the reaction CH3C* → CH2C* + H* on Ir(100) was studied in harmonic transition-state theory on r2SCAN+rVV10//rev-vdW-DF2 (remark: the same calculation in rev-vdW-DF2 missed its lab check on barriers), where its log10 of the forward rate constant in s⁻¹ (200 °C) equals 5.2, its log10 of the forward rate constant in s⁻¹ (300 °C) equals 6.5, its log10 of the forward rate constant in s⁻¹ (400 °C) equals 7.3 and its log10 of the backward rate constant in s⁻¹ (300 °C, per site at unit coverages) equals 6.2.

Within LAK on r2SCAN geometries, an H atom (neighbours In at 1.75 Å (which has 4 O), In at 2.40 Å (5 O); nearest O at 2.67 and 2.73 Å) at an O vacancy holding one H (charge -1; as H on metal; the missing O was bonded to 4 In; nearest metals In at 2.1 Å, In at 2.1 Å, In at 2.5 Å, In at 2.6 Å and In at 2.8 Å) in amorphous 3:1:1 indium-gallium-zinc oxide (remark: such values missed their lab check, which had only other elements; a learned potential made the glass; it may ionize in a larger cell; metals trap two of the electrons, and in HSE06 such forms are almost never as stable as charge +1) is found to have a quadrupole coupling C_Q of ²H of 0.060 MHz and a field-gradient asymmetry η of 0.21.

An In atom (bonded to 5 O; 2.99 Å from the defect) at an O vacancy (charge 0; the missing O was bonded to 2 In and 1 Zn; nearest metals In at 1.7 Å, In at 2.2 Å, Zn at 2.4 Å, In at 3.0 Å and In at 3.1 Å) in amorphous 2:1:3 indium-gallium-zinc oxide was studied in LAK on r2SCAN geometries (remark: such values missed their lab check, which had only other elements; a learned potential made the glass), where its quadrupole coupling C_Q of ¹¹⁵In equals 283 MHz.

Sb on the Hf site in HZO (HfZrO4) (space group No. 7) (spin-polarized, total moment 1 μB at charge state -2 and 0 μB at charge state -3, not the lowest-energy structure but a metastable one at charge state -3) was studied in r²SCAN (remark: one charge is never the lowest (negative U); the same atoms are lower as another defect; from an extrapolated curve; such barriers missed their lab check, and real ones can be far lower), where its classical capture barrier from the configuration-coordinate curves (electron capture at charge -2) equals 0.24 eV and its Marcus capture barrier (electron capture at charge -2) equals 0.19 eV.

H elimination from adsorbed SiH3CH3 to adsorbed SiH2CH3 on Si-terminated PtSi(011) (lattice axes b < a < c) carrying 15.8 preadsorbed Si/nm² (lateral cell area: 1.58 nm²) was studied in rev-vdW-DF2 (remark: this method missed its lab check on clean surfaces' barriers; the surface itself rearranges; the search may have missed a lower arrangement of the layer), where its activation barrier from the adsorbed reactant equals 0.73 eV and its energy of the transition state relative to the gas-phase reactant equals 0.39 eV.

Within r2SCAN+rVV10//rev-vdW-DF2, the reaction H2* → 2 H* on Si-terminated tetragonal WSi2(112) precovered with 4.8 CH per nm² (1.24 nm² cell) (remark: the same calculation in rev-vdW-DF2 missed its lab check on clean surfaces' barriers; the surface itself rearranges) is found to have an activation barrier from the adsorbed reactant of 0.65 eV, a reverse activation barrier from the separately adsorbed products of 2.18 eV and an energy of the transition state relative to the gas-phase reactant of 0.57 eV.

The H–Mg complex (H_i–Mg_Si) in alpha-quartz silicon dioxide (space group No. 154) (lowest-energy configuration for each charge state) was studied in HSE06 (remark: not checked against measurements), where its relaxation volume (charge -1, Fermi level at the valence band top) equals 19.5 Å³, its relaxation volume (charge -1, Fermi level at the conduction band bottom) equals 2.6 Å³, its slope of the formation energy with tensile biaxial strain in the (001) plane (charge -1, Fermi level at the valence band top) equals -104 meV/%, its slope of the formation energy with tensile strain under uniaxial stress along [100] (charge -1, Fermi level at the valence band top, minimum over orientations) equals -75 meV/% and its slope of the formation energy with tensile strain under uniaxial stress along [100] (charge -1, Fermi level at the valence band top, maximum over orientations) equals -8 meV/%.

A loss peak (mostly the rock of CH3 bonded to N) in the infrared difference spectrum (after less before, reacting groups only, field normal to the surface, 20 cm-1 line width) of the step N-Hf(NH2)(NEtMe)2* + NH3 → N-Hf(NH2)2(NEtMe)* + HNEtMe (earlier: Hf(NEtMe)4 binds at N-H and loses NEtMe as HNEtMe, then NH3 replaces the grafted group's NEtMe with NH2, releasing HNEtMe) on (0001) surface of β-Si3N4 bearing 6.0 NH2 and 6.0 NH per square nanometer (A_cell = 1.5 nm²) was studied in r2SCAN+rVV10 (remark: such values missed their lab check in r2SCAN+rVV10; the product may have lower forms), where its harmonic wavenumber equals 1229 cm-1.